First-principles data

Q: What does r2SCAN give for a (100)-oriented surface of AgCu$_9$ [Cmmm, #65] (5.5 Å thick film)?
A: The surface energy per unit area is 1.60 J/m^2.

Q: What does PBEsol give for a (001)-oriented surface of SrTeO$_4$ [P2/c, #13] (10.6 Å thick film)?
A: The surface energy per unit area is 0.68 J/m^2.

Task: estimate the r2SCAN result for the (10-10) surface of Ta4W5 [P-3m1] (15.7 Å film).
Answer: surface energy per unit area 3.54 J/m^2

Task: estimate the PET-OMat-S (machine-learned potential) result for a (001)-oriented surface of CaLa$_4$N$_4$ [I4/m, #87] (5.3 Å thick film).
Answer: surface energy per unit area 0.22 J/m^2